In experiments on Os (hcp, P63/mmc) at ambient pressure, a = 2.735, c = 4.319 Å (293 K). In experiments on Os (hexagonal, P63/mmc) at ambient pressure, the density is 22.61 g/cm³.
Q: What does PBEsol give for hcp osmium (at 2.5 GPa)?
A: The a-axis lattice constant is 2.724 Å, the c-axis length is 4.304 Å, the ρ is 22.84 g/cm^3, the average nearest-neighbor distance ⟨d$_{NN}$⟩ is 2.665 Å, the shortest Os–neighbor distance in the first coordination shell is 2.665 Å and the maximum first-shell Os–neighbour separation r$_{max}$ is 2.724 Å.

Task: estimate the PBEsol result for ordered Ge$_{0.5}$Si$_{0.5}$O$_{2}$ (P2$_{1}$2$_{1}$2) (-1.2% biaxial strain in the (100) plane).
Answer: a-axis lattice constant 4.237 Å, lattice constant b 4.589 Å, c-axis length 5.143 Å, ρ 5.470 g/cm^3, average nearest-neighbor distance ⟨d$_{NN}$⟩ 1.799 Å and shortest O–neighbor distance in the first coordination shell 1.771 Å

Task: estimate the PBE result for ScIn2GaO6 (R3).
Answer: a-axis lattice constant 5.386 Å, c-axis length 14.43 Å, ρ 6.053 g/cm^3, average nearest-neighbor distance ⟨d$_{NN}$⟩ 2.051 Å, shortest Sc–neighbor distance in the first coordination shell 2.070 Å and maximum first-shell Sc–neighbour separation r$_{max}$ 2.202 Å

Q: What does PBEsol give for La$_{3}$FeAl$_{2}$O$_{9}$ (Cmmm)?
A: The a-axis lattice constant is 5.361 Å, the lattice constant b is 16.09 Å, the c-axis length is 3.763 Å, the ρ is 6.862 g/cm^3, the average nearest-neighbor distance ⟨d$_{NN}$⟩ is 2.040 Å and the shortest Fe–neighbor distance in the first coordination shell is 1.881 Å.

Task: estimate the PBE result for TaCr$_{5}$N$_{6}$ (Cm) (spins ferromagnetic).
Answer: a-axis lattice constant 7.081 Å, lattice constant b 2.744 Å, c-axis length 10.94 Å, ρ 8.405 g/cm^3, average nearest-neighbor distance ⟨d$_{NN}$⟩ 2.012 Å and conventional-cell β 102.5 degrees

Task: estimate the rVV10 result for PdSeS (Pca21) (-1.5% biaxial strain in the (001) plane).
Answer: a-axis lattice constant 7.476 Å, lattice constant b 5.765 Å, c-axis length 5.798 Å, ρ 5.780 g/cm^3, average nearest-neighbor distance ⟨d$_{NN}$⟩ 2.311 Å and shortest Pd–neighbor distance in the first coordination shell 2.371 Å

Task: estimate the PBEsol result for AgScF$_{4}$ (P4/mmm) (at 4 GPa).
Answer: a-axis lattice constant 3.876 Å, c-axis length 6.335 Å, ρ 3.992 g/cm^3, average nearest-neighbor distance ⟨d$_{NN}$⟩ 2.126 Å, shortest F–neighbor distance in the first coordination shell 1.938 Å and maximum first-shell F–neighbour separation r$_{max}$ 1.979 Å

Q: What does r2SCAN give for ordered ZnS$_{0.5}$Se$_{0.5}$ (P3m1) (+1.5% biaxial strain in the (0001) plane)?
A: The a-axis lattice constant is 3.961 Å, the c-axis length is 6.356 Å, the ρ is 4.649 g/cm^3, the average nearest-neighbor distance ⟨d$_{NN}$⟩ is 2.378 Å, the shortest Zn–neighbor distance in the first coordination shell is 2.340 Å and the maximum first-shell Zn–neighbour separation r$_{max}$ is 2.462 Å.